{"compound": "otherwise H-covered Si(001)-2×1 with rebonded SB steps", "system": "reaction GeH3SiH3(g) → GeH3* + SiH3* (dissociative adsorption) at two neighbouring rebonded atoms at a step's foot (bare Si and bare Si), 4.73 nm² cell", "method": "HSE06-D3(BJ)//r2SCAN+rVV10", "remark": "not checked against measurements; other bonds change too; the product isn't quite the equation's", "reaction energy ΔE, separated reactants → product [eV]": -1.62}
{"compound": "*CHCC decomposition to *CH + *C2 over the Si-terminated (111) facet of CoSi₂ already covered by 8.1 O adatoms per nm²", "system": "1.12 nm² cell", "method": "rev-vdW-DF2", "remark": "not checked against measurements; the surface itself rearranges; the layer rearranges into a lower form than its reference; an adsorbed state may be short-lived; the layer has a lower arrangement that the search missed; the search may have missed a lower arrangement of the layer; may include a further rebuilding of the surface", "reaction energy with each species adsorbed separately [eV]": 1.35}
{"compound": "*RuO₃ → *RuO₂ + *O over Ru(101̄1)", "method": "optB88-vdW//rev-vdW-DF2", "remark": "this method puts whole depositions too far uphill", "reaction energy with each species adsorbed separately [eV]": -1.31}
{"compound": "carbon-depositing step CH₃C* → CH₃* + C* on the (111) face of rhodium", "method": "rev-vdW-DF2", "remark": "not checked against measurements", "reaction energy with each species adsorbed separately [eV]": 0.89}
{"compound": "dissociation of adsorbed PH₃ into adsorbed PH₂ and H on the Al/Ir-terminated IrAl(110) surface", "method": "rev-vdW-DF2", "remark": "not checked against measurements", "reaction energy with each species adsorbed separately [eV]": -0.80}
{"compound": "bare Mo(110) slab", "system": "reaction benzotriazole → C6H4N3* + H* (by N-H scission), 1.12 nm² cell", "method": "rev-vdW-DF2//r2SCAN+rVV10", "remark": "not checked against measurements", "energy of the adsorbed products relative to the separated reactants, with surface annealing [eV]": -4.37}
{"compound": "reaction Hf(N(CH3)2)(NH3)* → Hf(N(CH3)2)(NH2)* + H* on Hf/N-terminated HfN(100)", "method": "RPBE//rev-vdW-DF2", "remark": "this method puts whole depositions too far uphill; the program warned about an electronic state", "reaction energy with each species adsorbed separately [eV]": -1.62}
{"compound": "reaction Ti(CH3)2Cp2* + H* → Ti(CH3)Cp2* + CH4* on Al-terminated Al3Ti(110)", "method": "rev-vdW-DF2", "remark": "this method puts whole depositions too far uphill", "reaction energy with each species adsorbed separately [eV]": -0.89}
{"compound": "bare Cu(111) slab", "system": "reaction Hf(NMe2)4 → C8H23HfN4* + H* (by C-H scission; Hf(NMe2)4 = tetrakis(dimethylamido)hafnium) at a full inhibitor layer of thiophene (bound by thiophene → C4H3S* + ½ H2; 4.7 per nm²), less one molecule per cell,, 1.48 nm² cell", "method": "rev-vdW-DF2//r2SCAN+rVV10", "remark": "not checked against measurements; a product has no bond to the surface, and might desorb", "reaction energy from the separated reactants to the adsorbed products [eV]": 0.19}
{"compound": "reaction (Cp)* → cyclo[CCHCHCHCH]* + H* on Si-terminated PtSi(011) (axes b < a < c)", "method": "rev-vdW-DF2", "remark": "not checked against measurements", "reaction energy with each species adsorbed separately [eV]": -0.09}
{"compound": "AlN(0001) with 0.75 ML NH₂ + 0.25 ML NH₃ on the surface Al atoms", "system": "reaction N-H* + RuCpEt(CO)2 → N-Ru(C5H5)(CO)2* + C2H6 (RuCpEt(CO)2 = dicarbonyl(cyclopentadienyl)(ethyl)ruthenium), 1.00 nm² cell", "method": "rev-vdW-DF2//r2SCAN+rVV10", "remark": "not checked against measurements; the polar slab has an unscreened field", "reaction energy from the separated reactants to the adsorbed products [eV]": 0.24, "ΔE, separated reactants → separated products [eV]": 0.54, "energy cost of desorbing the volatile by-product [eV]": 0.30}
{"compound": "a-Si₃N₄ with an areal density of 4.3 per nm² for NH₂ and 4.3 per nm² for NH", "system": "reaction WF6 → WF5* + F* at a full inhibitor layer of acetylacetone (enol) (bound by Hacac + NH2* → C5H7O2* + NH3; 3.4 per nm²), 1.16 nm² cell", "method": "r2SCAN+rVV10", "remark": "not checked against measurements; its edge-sharing tetrahedra may be unusually reactive; one patch of a glass that a learned potential made; the slab has a lower form", "reaction energy from the separated reactants to the adsorbed products [eV]": 0.13}
{"compound": "surface step TaH₂* + H* ⟶ TaH* + H₂* on TaSi₂(101̄2) terminated by Si", "method": "RPBE//rev-vdW-DF2", "remark": "this method puts whole depositions too far uphill; the surface itself rearranges", "reaction energy with each species adsorbed separately [eV]": 0.65}
{"compound": "CH₂CHCHC* -> CHCHCHC* + H* on γ-TiAl(110) with Al termination", "method": "rev-vdW-DF2", "remark": "not checked against measurements", "reaction energy with each species adsorbed separately [eV]": -0.75}
{"compound": "the reaction Al(C2H5)(Cp)* → Al(C2H5)* + (Cp)* on Al-terminated Al3Ta(110)", "method": "r2SCAN+rVV10//rev-vdW-DF2", "remark": "this method puts whole depositions too far uphill", "reaction energy with each species adsorbed separately [eV]": 0.17}
{"compound": "organosilicate glass (SiCOH) with one methyl group to each Si (modelled as Si22C22O33H66)", "system": "reaction Si-O + HF → Si-F + H-O of one molecule with one Si-O bond, at one 1.63 Å bond picked as typical, with the attacked Si bonded to 3 O and 1 C, and the leaving O to 2 Si at an angle of 133° to the bond", "method": "r2SCAN on r2SCAN+rVV10 geometries", "remark": "the same calculation in r2SCAN+rVV10 missed its lab check on reaction energies; the glass is a bond-switching model", "E(product) − E(empty glass) − E(free molecule) [eV]": -0.26}
{"compound": "reaction AlH(CH3)2* → AlH(CH3)* + CH3* on Al/Ni-terminated NiAl(110) precovered with 8.5 CO per nm²", "system": "0.94 nm² cell", "method": "r2SCAN+rVV10//rev-vdW-DF2", "remark": "this method puts whole depositions too far uphill; the layer rearranges into a higher form than its reference, and a lower one may exist", "reaction energy with each species adsorbed separately [eV]": 0.35}
{"compound": "α-AlF₃(011̄2) with an added AlF₃ monomer", "system": "ligand transfer F* + Si(CH3)4 → CH3* + SiF(CH3)3, which hands CH3 to the added Al atom (originally bonded to 5 F), 1.92 nm² cell", "method": "RPBE//r2SCAN+rVV10", "remark": "not checked against measurements; the product has a lower form", "E_rxn, isolated reactants to isolated products [eV]": 0.16, "energy of the desorbed gaseous product relative to its adsorbed state [eV]": 0.35}
{"compound": "splitting of surface-bound Ta(NH)Cl into surface-bound TaCl and NH on the nitrogen-terminated (101̄1) face of the epsilon phase of TaN", "method": "rev-vdW-DF2", "remark": "this method puts whole depositions too far uphill", "reaction energy with each species adsorbed separately [eV]": 0.28}
{"compound": "TiN (100), bare", "system": "reaction HfCpCl3 → C5H4Cl3Hf* + H* (by C-H scission, with the H going to the surface's N; HfCpCl3 = trichloro(cyclopentadienyl)hafnium), 1.16 nm² cell", "method": "rev-vdW-DF2//r2SCAN+rVV10", "remark": "not checked against measurements", "reaction energy from the separated reactants to the adsorbed products [eV]": -1.27}
{"compound": "a-SiO₂ (4.1 OH/nm²)", "system": "reaction O-H* + Hf(MeCp)2Me(OMe) → O-Hf(MeCp)2Me* + MeOH (Hf(MeCp)2Me(OMe) = methoxo(methyl)bis(methylcyclopentadienyl)hafnium) at a full inhibitor layer of (dimethylamino)trimethylsilane (bound by SiMe3(NMe2) + H* → SiC3H9* + C2H7N; 2.8 per nm²), 1.45 nm² cell", "method": "optB88-vdW//r2SCAN+rVV10", "remark": "not checked against measurements; one patch of a glass that a learned potential made; the slab has a lower form", "ΔE, separated reactants → separated products [eV]": 1.49}
{"compound": "reaction Mo(N(CH3)2)2* → Mo(N(CH3)2)* + N(CH3)2* on Si-terminated hexagonal MoSi2(10-11)", "method": "optB88-vdW//rev-vdW-DF2", "remark": "this method puts whole depositions too far uphill", "reaction energy with each species adsorbed separately [eV]": -0.20}
{"compound": "fluorinated β-Ga2O3(010), with 2.9 terminal F and 8.7 bridging F per nm²", "system": "etch step *GaF3 + HCl(g) → *GaF3-Cl + H (on 1 O) (HCl splitting its H-Cl bond), 1.37 nm² cell", "method": "rev-vdW-DF2//r2SCAN+rVV10", "remark": "not checked against measurements; other bonds change too; the product isn't quite the equation's; the surface is metastable, as it has a lower form", "ΔE (separated reactants → product) [eV]": -0.81}
{"compound": "reaction cyclo[CH(Si)CHCHCHCH]* → (Cp)* + Si* on Si-terminated MnP-type RhSi(011) (axes b < a < c)", "method": "RPBE//rev-vdW-DF2", "remark": "not checked against measurements", "reaction energy with each species adsorbed separately [eV]": -0.18}